Simulation summary

At the HSE06 level, an O vacancy in an a-HfO2 stack contacted on both sides by TaN(001) electrodes (7.7 angstrom from the electrode's outer atomic plane at interface no. 1, inside non-crystalline HfO2, bonding partners 4 Hf, 8.0×10¹³ per square centimetre) (remark: one site in one model; only metastable here; not checked against measurements) shows a formation energy at the electrode's Fermi level (against O2 molecules) of 6.26 eV, a scavenging energy to move this site's O into the electrode (negative if favourable) (between the electrode's inner atoms) of 5.73 eV, a scavenging energy to move this site's O into the electrode (negative if favourable) (in a vacancy of N that the electrode already has) of 4.73 eV and an energy to move this site's O to the nearer interface (negative if favourable) of 1.22 eV.

According to transition-state theory on rev-vdW-DF2//r2SCAN+rVV10, the reaction C6H6N* + H* → aniline at a full inhibitor layer of aniline (bound by aniline + OH* → C6H6N* + H2O; 2.7 per nm²) on amorphous TiO2 film surface with an areal OH density of 4.1/nm² (1.46 nm² surface unit cell) (remark: r2SCAN+rVV10 missed its lab check on layers' densities and losses; one patch of a glass that a learned potential made; the loss may only thin the layer) has a log10 of the net rate per site in s⁻¹, ignoring competing reactions (150 °C) of 5.3, a log10 of the net rate per site in s⁻¹, ignoring competing reactions (250 °C) of 7.7, a log10 of the net rate per site in s⁻¹, ignoring competing reactions (350 °C) of 9.1 and a log10 of the net rate per site in s⁻¹, ignoring competing reactions (450 °C) of 9.7.

According to r2SCAN on r2SCAN+rVV10 geometries, a surface Ir atom (bonded to 9 Ir, and to C of the adsorbate; 0.1 Å above the adsorbate-free surface's top heavy atom) beside the adsorbed product of the step NMe2* → NMe* + CH3* (earlier: NMe2 is adsorbed alone) on pristine Ir(111) (0.98 nm⁻² coverage) (remark: the product may have lower forms) has a Bader charge of Ir (ground state) of 0.08 e and a Bader charge of Ir (with the core hole, counting its charge) of -0.10 e.

At the r²SCAN level, a Cu_i center in low quartz (SiO2) (total spin moment of 1 μB in the 0 charge state and 0 μB in the -1 charge state, with a metastable structure in the -1 charge state) (remark: one charge is never the lowest (negative U); such barriers missed their lab check, and real ones can be far lower) shows a classical capture barrier from the configuration-coordinate curves (electron capture at charge 0) of 0.02 eV, a Marcus capture barrier (electron capture at charge 0) of 0.02 eV and a Marcus capture barrier (hole capture at charge -1) of 2.11 eV.